Calculated properties

1. KCuU2V2O12 (Pc), N on O's site: the study of a defect (r2SCAN, against HSE06's band edges, with one trapped carrier's self-interaction removed) formation energy of the defect with the Fermi level at mid-gap, under growth conditions that favour it 3.06 eV
2. Laves phase CsBi2 (Fd-3m): r2SCAN+rVV10 volume 38.1 Å^3/atom
3. KBe6I13 (R-3): r2SCAN+rVV10 crystallographic density D_x 4.45 g/cc, decomposition energy (negative if stable) 84 meV/atom, cohesive energy E_c 2.83 eV per atom
4. NiAu31Tl15PbSb4P28 (Pm): DFT-LDA magnetization M 0.00 μB/atom
5. TlFe7Mo12O48 (P1): r2SCAN+U volume 16.6 Å^3/atom
6. Zn3SnAs2Te2 (P-4m2): DD-r2SCANH with spin-orbit coupling calculated energy gap 1.00 eV
7. In2HfO5 (Cmcm): HSE06 hybrid DFT calculated energy gap 4.05 eV
8. LiP3 (P3112): r2SCAN+rVV10 compression modulus 25 GPa
9. (112) BaSn2Bi surface (P4/mmm): r2SCAN+rVV10 (remark: perhaps lowered by a distortion) E_surf 0.39 J m-2
10. CaTa8O18F6 (Pmmm): HSE06 hybrid DFT calculated energy gap 3.75 eV
11. NiMnAl2O6 (P-1): r2SCAN+U E_f -2.49 eV per atom
12. Li2Sr2AgAsTe2 (P63/mmc): r2SCAN meta-GGA ε_elec from r2SCAN 7.49